First-principles data

| crystal | space group | system | method | remark | E_vac − E_CBM [eV] | expt. |
|---|---|---|---|---|---|---|
| Ga2Al2SbAs3 | R3m | (11-20) surface, 10.4 Å film | PBE | - | 4.24 | - |
| ordered WTe0.75Se1.25 | - | 2D form | PBEsol | doubtful | 3.38 | - |
| C2SiZr | P63mc, No. 186 | (11-20) surface, 6.7 Å slab | PBE | - | 2.71 | - |
| CdCl2 | - | Sb(Cd) defect in a sheet, 25% Sb substitution | PBEsol | - | 4.50 | - |
| ordered PbS0.2Se0.4Te0.4 | R3m, No. 160 | (11-20) surface, 4.4 Å slab | r2SCAN | - | 3.21 | - |
| Nb3N5 | Cmcm | (001) surface, 15.5 Å film | LDA | - | 4.11 | - |
| AlGa5S3Se3 | - | neutral Se(Ga) defect (next to 1 Al, 2 S and 1 Se) in a sheet, supercell of 36 atoms | LDA | doubtful | 5.58 | - |
| CdI2-type HfS2 | - | 2D form, thickness of 3 layers | HSE06@PBE | - | 4.84 | - |
| BN | P-6m2, No. 187 | 2D form, 1L | SCAN | - | 0.84 | BN (cubic, F-43m): electron affinity -0.3 eV |
| ordered Ga0.5Al0.5As0.5Sb0.5 | R3m, No. 160 | (11-20) surface, 8.4 Å slab | HSE06@PBE | - | 3.76 | - |
| ordered Hg0.5Zn0.5S | R3m, No. 160 | (11-20) surface, 5.9 Å slab | PBE | - | 3.86 | - |
| Sb2SeTe2 | R-3m, No. 166 | 2D form, thickness of 3 layers | LDA | doubtful | 4.43 | - |